Simulation summary

* Cs2Cd2SSe2 (space group C2/m, monoclinic), -1% equibiaxial strain in (100): RS-DDH calculated band gap 2.89 eV
* GeSi3 (space group P-4m2, tetragonal), [100]–[001] shear strain: +1.5%: HSE06 calculated band gap 0.88 eV
* SrAlGaTe4 (space group I222, orthorhombic): evGW0@r²SCAN calculated band gap 2.02 eV
* Ca2Zn2SeS3 (space group C2, monoclinic): HSE06 calculated band gap 3.28 eV
* ZnS (space group I4/m): RS-DDH+SOC calculated band gap 3.79 eV [expt.: ZnS (β, F-43m): band gap = 3.66 eV]
* VMo7 (space group P4/mmm, tetragonal): HSE06 calculated band gap 0.00 eV
* GeSi4 (space group Imma, orthorhombic): HSE12 calculated band gap 1.27 eV [expt.: Si0.8Ge0.2 (alloy, amorphous): optical gap = 1.62 eV (film, hydrogenated (a-Si1-xGex:H), glow discharge)]
* VSn2S3Se3 (space group R3, rhombohedral), -1.2% equibiaxial strain in (0001): r²SCAN+D3(BJ) calculated band gap 0.00 eV
* TiWSe2Te2 (space group P-6m2, hexagonal): rVV10 calculated band gap 0.00 eV
* Cd2Mg2S3Se (space group Pmm2): r²SCAN+D4 calculated band gap 2.34 eV
* Mg2Cd2HgSeTe4 (space group Cm), -2% biaxial strain in the (010) plane: DSH calculated band gap 1.96 eV
* Sr2ZnPAs (space group P21/m): HSE06 calculated band gap 1.15 eV
* HgZn4Se2Te3 (space group R3m, rhombohedral): PBEsol+U calculated band gap 0.00 eV
* In4GaSb5 (space group Imm2, orthorhombic): SOGGA11 (remark: doubtful: the gap is so narrow that the bands may be crossed or inverted) calculated band gap 0.05 eV [expt.: Ga0.2In0.8Sb (alloy, F-43m): band gap = 0.23 eV (polycrystal, 300 K, electrical and optical)]
* pyrochlore Lu2Ti2O7 (space group Fd-3m, cubic): HSEsol calculated band gap 4.25 eV
* ZrS2 (space group R-3m, rhombohedral), +1% equibiaxial strain in (0001), other strain components zero: GW (G₀W₀@r²SCAN) calculated band gap 1.99 eV [expt.: ZrS2 (P-3m1): band gap = 1.68 eV (n-type)]